First-principles data

Crystal  Symmetry  Functional  Remark  Result
RhPS  No. 29  r2SCAN  signs depend on the cell's orientation  SHG tensor component d33 26.4 pm/V; SHG tensor component d31 -19.3 pm/V; SHG tensor component d32 -10.3 pm/V
BaZnB2O5  No. 5  r2SCAN  signs depend on the cell's orientation  SHG tensor component d14 -1.55 pm/V; SHG tensor component d16 1.50 pm/V; SHG tensor component d22 -1.35 pm/V; SHG tensor component d23 0.52 pm/V